DFT results

Within rev-vdW-DF2//r²SCAN+rVV10, the etch step *ZrF5 + *O + HF(g) + H2O(g) → *ZrF5-F + *O-H + H2O(g) (HF splitting its H-F bond over ZrF5 and O, with H2O as the proton's relay) on surface-fluorinated monoclinic ZrO2(-111) (F coverage: 18.0 atoms/nm²) (1.33 nm² slab cell) (remark: not checked against measurements; other bonds change too; the product is barely a minimum; the product isn't quite the equation's; the surface is metastable, as it has a lower form) is found to have a ΔE from separated reactants to adsorbed products, prior to desorption of -0.47 eV and a desorption energy of the product molecule of 0.69 eV.
tetragonal-phase (P4mm) BaTiO3(001) with SrO-terminated SrRuO3(001) top and bottom contacts shorted together (17 cation planes thick, ending in TiO2, cubic perovskite SrRuO3 strained to fit the film, abrupt single-domain model, with Hf in place of all the outermost cations at its top interface, polarized toward the top interface) was studied in LDA on r²SCAN+rVV10 geometries (remark: not checked against measurements; a band edge may be pinned at the Fermi level), where its normal component of the electric field within the film (negative if directed against the polarisation) equals -2.2 MV/cm.
the gas-phase oxidative addition Ru(cod)(CO)2 + H2 → RuH2(cod)(CO)2 (cod: 1,5-cyclooctadiene) was studied in ωB97M-V//ωB97X-D3(BJ) (remark: this method missed its lab check on activation energies), where its relative enthalpy ΔH of the singlet TS in step 2 of 2 at 298 K (separated reactants as zero) equals -67.7 kJ/mol.
Within RPBE//r²SCAN+rVV10, the vacancy left by removing a top Ga atom (originally bonded to 5 F) and 3 F on GaF3(01-12) at its fivefold site (2.01 nm² cell) (remark: not checked against measurements) is found to have a change in energy once the other metal atoms can change sites of -0.38 eV.
polar orthorhombic (Pca2_1) Hf0.5Zr0.5O2, Gd on 6.25% of cation sites, Sc on 6.25% of cation sites, compensating O vacancies on 3.12% of O sites (no applied stress, one quasirandom Hf14Zr14Gd2Sc2O62 supercell, single-domain homogeneous reversal, Pbcm-mediated, O crossing from one side of the cation planes to the other) was studied in LDA (remark: not checked against measurements; the polar phase is strongly distorted), where its polarization reversal barrier equals 169.5 meV per formula unit, its energy of the polarization-reversed state with respect to the starting state, for a fixed dopant arrangement equals 38.4 meV per formula unit and its switched charge density along c divided by two (Ps) equals 74.8 μC/cm2.
An O atom (bonded to 2 In, 1 Ga and 1 Zn; to 1 In and 3 Zn without the defect; 2.76 Å from the defect) at an O vacancy holding one H (charge -1; as H on metal; the missing O was bonded to 1 In and 3 Zn; nearest metals In at 1.6 Å, In at 1.8 Å, Zn at 2.0 Å, Zn at 3.6 Å and In at 3.9 Å) in melt-quenched amorphous InGaZnO4 (quench rate 270 K/ps) was studied in r2SCAN (remark: not checked against measurements; a learned potential made the glass; metals trap two of the electrons, and in HSE06 such forms are almost never as stable as charge +1; includes a lasting rearrangement of the glass; without the cell's charged background, about 0.2 eV higher per unit of positive charge; with the core hole its sign may differ), where its O 1s binding energy shift in the initial-state approximation, relative to the O mean in the pristine film equals 0.25 eV and its O 1s binding energy shift without final-state effects, relative to the same atom in the absence of the defect equals 0.09 eV.
Within RPBE//rev-vdW-DF2, O2* → 2 O* on O-precovered Rh(111) (6.0 O/nm²) (slab cell with a surface area of 1.01 nm²) (remark: any barrier to entering the layer is left out) is found to have a transition-state level on the energy profile, with the gas-phase reactant as zero of -0.02 eV.
the aqueous conversion of [Mn(NO3)(H2O)5]⁺ (octahedral, sextet, ligand bound by 1 O) to [Mn(NO3)(H2O)4]⁺ (octahedral, sextet, ligand bound by 2 O) (balanced by liquid water; ligand, in any protonation state: nitrate) was studied in r²SCAN-D4/SMD//B3LYP-D4 with no outer waters (remark: not checked against measurements), where its ΔG°(25 °C) equals 0.5 kJ/mol.